Computed values

When rock-salt CrN [Fm-3m] is calculated with PBE (remark: not the ground state), the total magnetic moment per atom is 1.2 Bohr magnetons per atom.

We ran r2SCAN on orthorhombic CoNa2Ge2O6 [Fdd2] and found that its total magnetic moment per atom is 0.3 Bohr magnetons per atom.

We ran r2SCAN on PrNi2Sb2 [I4/mmm] (remark: not the ground state) and found that its total magnetic moment per atom is 0.5 Bohr magnetons per atom.

When monoclinic TiFe3Cs2F12 [C2/m] is calculated with PBE+U, the total magnetic moment per atom is 0.2 Bohr magnetons per atom.